Task: estimate the ωB97X-D3(BJ) result for gaseous CNMe (name: methyl isocyanide).
Answer: shortest C-N bond length 1.164 Å, longest C-N bond length 1.424 Å and C-H bond length 1.090 Å